Simulation summary

optB88-vdW predicts that Cd₇S₂Se₂Te₃ (space group C2/m) has a calculated electronic band gap of 0.0 eV.
r²SCAN+SOC predicts that Cl₆GeK₂Zn (space group R3) has a calculated electronic band gap of 4.1 eV.
DFT (PBEsol) predicts that Al₃As₂InP₂ (space group Amm2) has a calculated electronic band gap of 0.9 eV.
QSGW predicts that CMgN₂ (space group P6₃/mmc) has a calculated electronic band gap of 7.1 eV.
HSE06 hybrid DFT gives AuSnIn2 (space group Pm) (on the lattice of AuAgIn2) a calculated electronic band gap of 0.0 eV.
HSE12 gives BaHfRhP2 (space group F222) a calculated electronic band gap of 0.0 eV.
GLLB-SC gives Mg₂SeTe (space group P3m1) ((0001) in-plane biaxial strain of -1.5%, no out-of-plane cell relaxation) a calculated electronic band gap of 3.7 eV.
TM predicts that SSc₂ (space group P-3m1) (+1.2% strain applied along the [1-100] axis) has a calculated electronic band gap of 0.0 eV.
r2SCAN meta-GGA predicts that LaLu₃O₆ (space group Pmn2₁) (-1% equibiaxial strain in (100)) has a calculated electronic band gap of 2.9 eV.
HSEsol gives Ba₂InNi₂ (space group R-3m) (at 4 GPa) a calculated electronic band gap of 0.0 eV.
TASK gives MgHgTe2 (space group Pmn21) (at 4 GPa) a calculated electronic band gap of 1.7 eV.
HSE06 hybrid DFT gives AuCu₅Ga₂ (space group I4/mmm) a calculated electronic band gap of 0.0 eV.